amorphous HfO$_2$ with 6.7 OH/nm², reaction O-H* + Hf(NEtMe)4 → O-Hf(NEtMe)3* + HNEtMe (Hf(NEtMe)4 = tetrakis(ethylmethylamido)hafnium) at a full inhibitor layer of ethanol (bound by EtOH + OH* → C2H5O* + H2O; 5.9 per nm²), less one molecule per cell,, simulation cell cross-section 1.19 nm²
functional: r2SCAN+rVV10
remark: one patch of a glass that a learned potential made
d(H–N) of the reacting pair at the TS: 1.31 Å
d(Hf–O) of the reacting pair at the TS: 2.48 Å
d(O–H) of the reacting pair at the TS: 1.22 Å
d(Hf–N) of the reacting pair at the TS: 2.24 Å